Simulation summary

| formula | symmetry | method | theoretical min. direct gap [eV] |
|---|---|---|---|
| Cs2Te2 | Cmmm, orthorhombic | r²SCAN+rVV10 | 0.80 |
| C7N2S2F5 | C2/c, monoclinic | r²SCAN+rVV10 | 1.44 |